barium manganate(V) [R-3m] / r2SCAN / elongation of the equilibrium crystal shape: 1 / degree of flatness of the equilibrium particle shape: 1.26 / Wulff area ratio A_{hkl}/A_total for the dominant form: 25 % / weighted surface energy of the Wulff shape: 0.62 J m-2 / E_f of a 5 nm nanoparticle: -2.484 eV/atom / sphericity of the Wulff shape: 0.942